Calculated properties

Formula, Space group, System, Functional, ΔEf [eV atom⁻¹]
monoclinic Ti2LuSe4, C2/m, -, DFT (r2SCAN), -1.56
Mg2Nb3B4O3, P-3m1, -, DFT-PBE, -1.52
tetragonal TlKTe2, I4/mcm, -, HSEsol, -0.62
Gd2ReC2, Pnma, -, DFT (r2SCAN), -0.47
hexagonal FeNaCs2F6, -, -, DFT (r2SCAN), -2.94
RbTaSe3, P63mc, -, r2SCAN+rVV10, -1.12
monoclinic BeTlF3, Cm, spin-unpolarized, r2SCAN+rVV10, -2.88
hexagonal CuIr3Ti2Hf3, P6_3/mcm, -, DFT (r2SCAN), -0.70
orthorhombic GeOsS, Pmn2_1, -, DFT (r2SCAN), -0.31
Ce2Ni2Al, P4/mbm, -, DFT (r2SCAN), -0.42
orthorhombic Ti3Na5O8, F222, -, DFT (r2SCAN), -2.63
orthorhombic Ga3PSe3, Cmc2_1, -, DFT (r2SCAN), -0.63
orthorhombic ZnHgBa, Pnma, -, DFT (r2SCAN), -0.40
triclinic Sn2TlRbSe6, P1, -, DFT (r2SCAN), -0.59
orthorhombic SrBaI3, Cmc2_1, -, r2SCAN+rVV10, -1.81
orthorhombic FeK2H7, Imm2, -, DFT (r2SCAN), -0.13
monoclinic rubidium germanium chloride (RbGeCl3), P2_1/m, -, r2SCAN+rVV10, -1.56
ZrAlGe, Cmcm, -, DFT (r2SCAN), -0.56
monoclinic SrBaS4, C2, -, r2SCAN+rVV10, -1.66
tetragonal PdCu2SrO4, P4_2/mmc, -, DFT (r2SCAN), -1.30
monoclinic MnNa2H2O, Cc, -, hybrid DFT (HSE06), -0.77
hexagonal NiLuAs, P6_3/mmc, spin-unpolarized, DFT (r2SCAN), -1.08
triclinic Cr3F7, P-1, -, r2SCAN+U, -2.78
trigonal TiAl3ZnN5, P3m1, -, hybrid DFT (HSE06), -1.26
hexagonal Zr2LuB2, P6_3/mmc, -, DFT (r2SCAN), -0.57
orthorhombic IrW2B6, Cmcm, -, DFT (r2SCAN), -0.34
barium monoferrite (Fe2BaS4), -, -, r2SCAN+rVV10, -1.17
tetragonal BiGaNi4Mg2, P4/mmm, -, DFT (r2SCAN), -0.11
MgHfF6, Fm-3m, -, hybrid DFT (HSE06), -3.89
rhombohedral cesium gadolinium sulfate (CsGd(SO4)2), R32, -, DFT (r2SCAN), -2.22
tetragonal Fe2CuAgTe4, I-42m, -, DFT (r2SCAN), -0.12
hexagonal cesium thorate (Cs2ThO3), P6_3/mcm, -, r2SCAN+rVV10, -2.78